Calculated properties

When the (110) surface of chalcopyrite CuInSe2 (I-42d) (10.2 Å film) is calculated with r2SCAN+D3(BJ), the E$_{surf}$ is 0.56 J/m^2.
When substitutional P on the S site (next to 3 Sn) in HfSn$_3$S$_8$ (R$\bar{3}$m, rhombohedral) (1/32 substitution) is calculated with r2SCAN, the lattice parameter a is 7.422 Å, the length of lattice vector c is 17.97 Å, the average distance from the impurity site to the 3 nearest atoms is 2.584 Å and the volume change per atom is 0.608 %.
We ran HSE06 on a neutral Mo vacancy (next to 3 S and 3 Se) in Mo$_2$SSe$_3$ (P3m1, trigonal) (calculated in a cell of 24 atoms) (remark: doubtful: the moment doesn't fit the electron count, so bands are partly filled on this k-mesh) and found that its computed electronic gap between occupied and empty levels is 0.000 eV, its net spin magnetic moment per cell is 1.5 μB and its maximum spin magnetic moment on a single atom is 0.240 μB.
We ran PBEsol on a (111) film of Ni (about 10 Å thick, with Au for the outermost Ni) and found that its work function Φ is 5.15 eV.
When a sheet of GeO (P4/nmm) (2 layers) is calculated with rev-vdW-DF2, the energy of cleavage is 0.50 J/m^2.
When Ba4F4I3Cl (I4mm) is calculated with PBEsol (remark: doubtful), the hole effective mass (harmonic mean over directions) is 1.205 m0.
We ran r2SCAN on Cs$_2$TaCl$_6$(1 1 1) (Fm$\bar{3}$m, cubic) (film thickness 12.3 Å) and found that its density of electronic states g(E) within roughly 0.2 eV on either side of the Fermi level is 1.046 states/eV per atom.
When the (010) surface of WNbO4 (Cmmm) (3.5 Å film) is calculated with r2SCAN, the work function Φ is 5.06 eV.
When rock salt yttrium bismuthide(0 0 1) (Fm$\bar{3}$m, cubic) (film thickness 9.4 Å) is calculated with WC, the work function Φ is 3.88 eV.
We ran PET-OMAD-S+D3(BJ) (machine-learned potential) on the (001) surface of Cu4TiS4 (I-42m) (5.2 Å film) and found that its E$_{surf}$ is 0.88 J/m^2.
We ran PBE+D3(BJ) on a two-dimensional structure of PdTa$_2$S$_4$Se$_2$ (C2/m, monoclinic) (2 monolayers) and found that its work function Φ is 5.49 eV.
We ran r2SCAN on Ta$_3$Se$_4$ (C2/m, monoclinic) (remark: doubtful: it includes the strain energy of another functional's geometry) and found that its formation energy per atom is -0.75 eV atom⁻¹.
When a two-dimensional structure of Sn$_2$Ge$_2$S$_4$Te$_3$Se is calculated with HSE06 (remark: doubtful: this k-mesh is coarse for a metal), the work function Φ is 5.44 eV.
We ran PBE+D3(BJ) on a two-dimensional structure of Hf$_3$ZrS$_8$ (P2/m, monoclinic) (2 monolayers) and found that its energy of cleavage is 0.42 J/m^2.
When vacancy-ordered double perovskite cesium hexachlorotitanate(1 1 1) (film thickness 11.8 Å) is calculated with PBEsol, the E$_{surf}$ is 0.07 J/m^2.
We ran SCAN on a neutral B vacancy in HfTiB$_4$ (P6/mmm, hexagonal) (calculated in a cell of 24 atoms) and found that its density of electronic states g(E) within roughly 0.4 eV on either side of the Fermi level is 0.240 states/eV per atom.
When Pb$_2$SSe(11$\bar{2}$0) (R$\bar{3}$m, rhombohedral) (film thickness 4.2 Å) is calculated with LDA, the E$_{vac}$ − E$_{CBM}$ is 3.55 eV.
When a two-dimensional structure of VCrBr$_5$Cl is calculated with PBEsol, the formation energy per atom is -1.01 eV atom⁻¹.
We ran LDA on Li2PdH4 (I4/mmm) and found that its conduction-band effective mass is 0.32 m0.
When the (100) surface of TiNbSi2 (Immm) (3.6 Å film) is calculated with PBE, the average nearest-neighbor distance is 2.541 Å, the vertical distance between the film's topmost and bottommost nuclei is 1.934 Å and the shortest nearest-neighbor distance is 2.532 Å.
When Zn$_2$SeS(11$\bar{2}$0) (P3m1, trigonal) (film thickness 7.8 Å) is calculated with PBE0+D3(BJ)-ATM, the computed minimum direct band gap is 4.145 eV.
We ran vdW-DF2 on As substituting for Se (next to 1 Nb and 2 W) in NbWSe4 (Pmma) (1 in 16) (remark: doubtful: it includes the strain energy of another functional's geometry) and found that its substitution energy E$_{sub}$ is 1.46 eV.
We ran LDA on a two-dimensional structure of germanium monoselenide and found that its ionization potential is 4.40 eV.
We ran MACE-MPA-0 (machine-learned potential) on NiPdSi$_2$(1 0 0) (P2$_1$, monoclinic) (film thickness 13.5 Å) and found that its E$_{surf}$ is 1.06 J/m^2.
We ran PBE on Be$_2$Zn$_2$Se$_3$Te (Pmm2, orthorhombic) and found that its compression modulus is 61 GPa.
We ran MACE-MPA-0 (machine-learned potential) on Ga$_4$AlP$_5$ (R3m, rhombohedral) and found that its G$_{Hill}$ is 41.53 GPa, its polycrystalline Young's modulus (Hill) is 106.8 GPa, its C11 is 145.9 GPa, its C12 is 56.60 GPa, its C13 is 47.08 GPa and its C33 is 152.6 GPa.
When HfTaC$_2$(1 1 0) (P4/mmm, tetragonal) (film thickness 6.8 Å) is calculated with optB88-vdW, the density of electronic states g(E) within roughly 0.2 eV on either side of the Fermi level is 0.273 states/eV per atom.
We ran PBEsol on substitutional B on the Zn site (next to 4 S) in CdZnSSe (R3m, rhombohedral) (1/8 substitution) and found that its substitution energy E$_{sub}$ is 3.11 eV.
We ran PBE on the (110) surface of Au (Im-3m) (9.3 Å film) and found that its E$_{surf}$ is 0.79 J/m^2. As measured, Au (Fm-3m) has a mean surface energy of 1.4 J/m² (solid-vapor).
When the (1 1 0) surface of white tin (tin) (film thickness 4.1 Å) is calculated with LDA (VWN) (remark: doubtful: it includes the strain energy of another functional's geometry), the E$_{surf}$ is 0.63 J/m^2. In experiments on Sn (I41/amd), the mean surface energy is 0.685 J/m² (solid-vapour, at the melting point).
When a sheet of AlGaN2 is calculated with HSE06, the E$_{vac}$ − E$_{CBM}$ is 2.24 eV.
When indium bismuthide (F$\bar{4}$3m, cubic) is calculated with PBEsol (remark: doubtful), the density of electronic states g(E) within roughly 0.2 eV on either side of the Fermi level is 0.126 states/eV per atom.